wurtzite CdS, based on the r²SCAN-rVV10 crystal structure | B3LYP | computed electronic band gap 2.5 eV [lab value: band gap = 2.4 eV (bulk)]